| compound | case | method | density of states within about 0.2 eV of the Fermi level [states/eV per atom] |
|---|---|---|---|
| tetragonal zirconium trialuminide(100) surface | 4.0 Å thick layer | DFT (PBEsol) | 0.682 |